Calculated properties

## m-HfO2, S-H pair (S_O–H_i), net charge +3, at the O lattice position having 3 Hf atoms 2.04 to 2.14 Å away
r2SCAN results
Bader charge of O (one atom 3.0 Å from the defect's centre): -1.34 e
Bader charge of Hf (one atom 3.3 Å from the defect's centre): 2.66 e
Bader charge of O (one atom 3.4 Å from the defect's centre): -1.36 e
Bader charge of O (one atom 3.5 Å from the defect's centre): -1.33 e
Bader charge of Hf (one atom 3.5 Å from the defect's centre, the lower in value of 2 sorts there): 2.56 e
Bader charge of Hf (one atom 3.5 Å from the defect's centre, the higher in value of 2 sorts there): 2.65 e